First-principles data

Task: estimate the r2SCAN result for HgGa4P4Se [R3m, rhombohedral].
Answer: hole mass (harmonic mean over directions) 0.317 m_e